Simulation summary

half-Heusler PtSbSc
functional: r2SCAN
shear modulus: 60 GPa
Young's modulus E: 156 GPa